## clean (110) facet of W, reaction Hf(NMe2)4 → Hf(NMe2)3* + NMe2* (Hf(NMe2)4 = tetrakis(dimethylamido)hafnium) at a full inhibitor layer of 2,2,6,6-tetramethyl-3,5-heptanedione (enol) (bound by Hthd → C11H19O2* + ½ H2; 1.3 per nm²), 1.48 nm² cell
r2SCAN+rVV10 results
Bader charge of the reacting W atom at the transition state: 0.37 e
Bader charge of the reacting Hf atom at the transition state: 2.33 e
Bader charge of the reacting N atom at the transition state: -1.21 e